CrCsO2 (space group Fd-3m) / PBEsol+SOC / total magnetic moment per atom 0.7 Bohr magnetons per atom
F6IrNaRb (space group P312) / DFT-PBEsol / total magnetic moment per atom 0.1 Bohr magnetons per atom
C8Cr3Hf2Ta3 (space group P2/m) / hybrid DFT (HSE06) / total magnetic moment per atom 0.5 Bohr magnetons per atom
CuMg3O4 (space group R-3m), on the lattice of CdMg3O4 / hybrid DFT (HSE06) / total magnetic moment per atom 0.1 Bohr magnetons per atom